First-principles data

crystal & space group & system & theory & remark & result \\
\hline
Al₅GaIn₂N₈ & Cm, #8 & neutral native Ga interstitial, supercell of 32 atoms & HSE06 & doubtful & calculated largest gap near E_F 1.446 eV; net spin magnetic moment per cell 0.000 Bohr magnetons; largest local magnetic moment (spin contribution) 0.000 Bohr magnetons \\
ZrLiCsF₆ & P312, #149 & neutral native Li interstitial, supercell of 27 atoms & HSE06 & - & calculated largest gap near E_F 6.858 eV; calculated electronic gap between occupied and empty levels 1.540 eV; net spin magnetic moment per cell 1 Bohr magnetons; largest local magnetic moment (spin contribution) 0.694 Bohr magnetons \\
BaGe₂As₂ & P4₂mc, #105 & - & HSE06 & - & calculated largest gap near E_F 0.705 eV; calculated electronic gap between occupied and empty levels 0.705 eV \\
Sn₂Rb₂O₃ & R3̄m, #166 & Bi substitutional on Sn, doped with 25% bismuth & TPSS & - & calculated largest gap near E_F 0.771 eV; calculated electronic gap between occupied and empty levels 0.000 eV \\